Calculated properties

- (101) surface of α-cristobalite SiO2 with a single-silanol density of 4.9 nm⁻², etch step (*O)3Si(CH3) + CF3(g) → (*O)3Si(CH2•) + CHF3(g) (CF3• taking H), 1.63 nm² cell: HSE06-D3(BJ)//r²SCAN+rVV10 lowest unoccupied level of the slab (after the step, with any gaseous product gone, relative to vacuum) -2.90 eV